Calculated properties

According to r2SCAN+rVV10 shifted to the HSE06 gap, K₂GeTeS₂ (space group C2/m) has a computed E_onset − E_g of 0.62 eV, an E_onset (direct absorption, α = 10/μm) of 3.45 eV, an α_dir(589 nm) of 0.00 per μm and a photovoltaic efficiency limit of a 0.5 μm film from direct optical transitions of 6.4 %. At the r2SCAN level, KLi₂Sc₃S₆ (space group C2/m) shows an electron DOS effective mass of 1.1 m0, a N_c at room temperature of 3e+19 cm⁻³, a CB1–CB2 separation of 0.25 eV, a hole effective mass m_p* of 0.75 m0, a DOS effective mass m*_DOS (holes) of 1.3 m0 and a hole effective density of states (Nv) at room temperature of 3.7e+19 cm⁻³. At the r2SCAN + SOC level, Mn₂Pd₃O₈ (space group C2/m) shows a MAE/V of 0.24 MJ/m³ and a magnetic anisotropy energy (MAE) of 0.12 meV per magnetic atom. According to r2SCAN, MnNiPt3 (space group Cmcm) has a bulk resistivity times mean free path along the axis where the product is largest of 25.0 ×10⁻¹⁶ Ω m². According to r2SCAN, TiIrPtGa (space group I4̄m2) has an ε″ (interband, 3 eV) of 25 and an ε″ (interband, 5 eV) of 9.9. According to r2SCAN+rVV10, Pu(SO₄)(TeO₃) (space group P2₁/c) has a K/G of 1.58, a longitudinal wave velocity of 4.11 km/s, a v_t of 2.41 km/s, a mean acoustic wave velocity of 2.67 km/s, a Debye temp. of 338 K and a minimum lattice contribution to the thermal conductivity of 0.90 W/(m·K). At the r2SCAN level, ScRuGa (space group P6̄2m) shows an ε″ (interband, 0.5 eV) of 29, an ε″ (interband, 0.75 eV) of 20, an ε″ (interband, 1 eV) of 25, an ε″ (interband, 1.25 eV) of 27, an ε″ (interband, 1.5 eV) of 24 and an ε″ (interband, 2 eV) of 24. At the r2SCAN+rVV10 level, Cs₃CeY₃Se₈ (space group R3̄m) shows an atomic volume of 34.0 A^3/atom.